With BEEF-vdW on rev-vdW-DF2 geometries, we obtain for an ordered monolayer of the carboxylic acid C3H6O2 (R-COOH → RCOO* + ½ H2, R = ethyl) on bare Ir(111) (4.49 molecules per nm², 2 per cell) (remark: not checked against measurements) a substrate work function before coating of 5.72 eV.